First-principles data

ordered W0.5Mo0.5Ge0.5Si1.5 (Amm2, No. 38), (010) slab, 4.6 Å film by GGA-PBEsol → density of states within about 0.2 eV of the Fermi energy 0.674 states/eV per atom
cobalt monoboride (CoB) (Pnma, No. 62), (001) slab, 3.9 Å film by GGA-PBEsol → specific surface energy 3.5 J/m²
ordered ScTa0.5Nb0.5O4 (P2, No. 3) by MACE-MPA-0 (machine-learned potential) → polycrystalline shear modulus in the Voigt-Reuss-Hill approximation 65.40 GPa, VRH-averaged elastic modulus E 173.0 GPa, highest Γ-point phonon frequency of the simulation cell 789.7 cm⁻¹, mixing energy relative to ScTaO4 and ScNbO4 in the P2/c structure -0.610 meV/atom, VRH Poisson's ratio 0.322, longitudinal sound speed in the polycrystalline material 6.638 km s⁻¹
ordered Na0.5Li0.5AlO2 (C2/m, No. 12) by GGA-PBEsol → CBM effective mass 0.44 m_e
pyrite-type magnesium fluoride, (001) slab, 10.0 Å film by GGA-PBE → ionisation energy 8.2 eV
ordered Hf0.5Ti0.5CuSi2 (P4mm, No. 99) by GGA-PBEsol (remark: doubtful) → density of states within about 0.4 eV of the Fermi energy 0.371 states/eV per atom
bct carbon (I4/mmm, No. 139), (101) slab, 6.5 Å film, hydrogen-capped by GGA-PBE → ionisation energy 3.3 eV
NiCo2S4 (I41/amd), Mg substituting for Co, 1 in 8 by GGA-PBE → ΔE_sub 0.0 eV